First-principles data

Q: What does r2SCAN+rVV10 give for SnZr3STe7 (P3m1)?
A: The heat of formation is -0.92 eV atom⁻¹.

Q: What does r2SCAN+D3(BJ) give for In4Ga2As3PSb2 (P1)?
A: The heat of formation is -0.30 eV atom⁻¹.

Q: What does DFT-PBEsol give for GeTiO4 (P21/c)?
A: The heat of formation is -2.39 eV atom⁻¹.

Task: estimate the hybrid DFT (HSE06) result for Ba3HfTi2P6 (C2/m).
Answer: heat of formation -1.12 eV atom⁻¹

Q: What does DFT (r2SCAN) give for yttrium thallium zirconium telluride (Y3Tl3ZrTe8) (R-3m)?
A: The heat of formation is -1.22 eV atom⁻¹.

Task: estimate the r2SCAN+rVV10 result for Hf6N2O (P-31m).
Answer: heat of formation -1.57 eV atom⁻¹

Q: What does optPBE-vdW give for Ta2W4Nb intermetallic (R-3m)?
A: The heat of formation is -0.08 eV atom⁻¹.

Task: estimate the r2SCAN-L result for NbWSeTe3 (P3m1) (remark: doubtful: it includes the strain energy of another functional's geometry).
Answer: heat of formation -0.40 eV atom⁻¹

Task: estimate the DFT (r2SCAN) result for mercury hafnium fluoride (HgHfF6) (R-3) (remark: doubtful: it relaxed to a cell whose proportions differ from the given one's by over 8%).
Answer: heat of formation -3.15 eV atom⁻¹

Q: What does SevenNet-0 (machine-learned potential) give for Ba2Ag5LaSe5S (Cm)?
A: The heat of formation is -1.06 eV atom⁻¹.

Q: What does AM05 give for KRbZnSe2 (Ima2)?
A: The heat of formation is -1.00 eV atom⁻¹.

Task: estimate the OFR2 result for Cr2GaC (R3m).
Answer: heat of formation -0.13 eV atom⁻¹

Task: estimate the r2SCAN+D3(BJ)-ATM result for tin platinum telluride (SnPt3Te8) (C2/m).
Answer: heat of formation -0.36 eV atom⁻¹

Task: estimate the SOGGA11 result for VNi intermetallic (P4/mmm).
Answer: heat of formation -0.17 eV atom⁻¹

Task: estimate the MACE-MPA-0 (machine-learned potential) result for Cs3La3Te5S (Cm).
Answer: heat of formation -1.57 eV atom⁻¹

Task: estimate the PET-OMat-S (machine-learned potential) result for ZrNbSe2Te2 (P2/m) (remark: doubtful: it includes the strain energy of another functional's geometry).
Answer: heat of formation -0.86 eV atom⁻¹

Q: What does r2SCAN+rVV10 give for BaSrLi intermetallic (I4mm)?
A: The heat of formation is 0.02 eV atom⁻¹.

Q: What does DFT (r2SCAN) give for barium bismuth tantalum oxide (Ba4BiTaO8) (Cmmm)?
A: The heat of formation is -2.78 eV atom⁻¹.

Task: estimate the SevenNet-0 (machine-learned potential) result for La4Ga2Si3Ge3 (C2) (remark: doubtful: it relaxed to a cell whose proportions differ from the given one's by over 8%).
Answer: heat of formation -0.72 eV atom⁻¹

Q: What does r2SCAN+D3(BJ) give for bismuth aluminum selenide (Bi3AlSe6) (R3m)?
A: The heat of formation is -0.51 eV atom⁻¹.

Q: What does vdW-DF2 give for SrPdAg4 intermetallic (F-43m)?
A: The heat of formation is -0.29 eV atom⁻¹.

Task: estimate the DFT-PBEsol result for ordered Zn1.5Cd0.5BiPN4 (P1).
Answer: heat of formation -0.13 eV atom⁻¹

Task: estimate the WC result for CsGeO6I (P312).
Answer: heat of formation -1.03 eV atom⁻¹

Task: estimate the DFT-PBEsol result for BaPdAgSnGe (Imm2).
Answer: heat of formation -0.53 eV atom⁻¹

Q: What does PET-OMAD-S (machine-learned potential) give for TaW2Ru intermetallic (F-43m)?
A: The heat of formation is -0.05 eV atom⁻¹.

Q: What does DFT-PBEsol give for In3TeSeS (P3m1)?
A: The heat of formation is -0.38 eV atom⁻¹.

Task: estimate the optB88-vdW result for ordered Hf0.5Ti1.5N (Imma).
Answer: heat of formation -1.41 eV atom⁻¹

Q: What does r2SCAN+SOC give for hafnium zirconium tantalum silicide (Hf2ZrTaSi2) (Fmm2)?
A: The heat of formation is -0.75 eV atom⁻¹.

Q: What does DFT (r2SCAN) give for titanium rhodium bismuth arsenide (Ti2Rh2BiAs) (P-4m2)?
A: The heat of formation is -0.77 eV atom⁻¹.

Task: estimate the optB86b-vdW result for Li2TiO3 (lithium metatitanate) (Cmmm).
Answer: heat of formation -2.82 eV atom⁻¹
Experiment gives Li2TiO3 (A) a formation enthalpy of -1670.7 kJ/mol (298 K).

Task: estimate the PBEsol+SOC result for rubidium yttrium indium sulfide (RbY2InS4) (P-6m2).
Answer: heat of formation -1.68 eV atom⁻¹

Task: estimate the MACE-MPA-0 (machine-learned potential) result for Cu2CdGeS2Te2 (C2).
Answer: heat of formation -0.29 eV atom⁻¹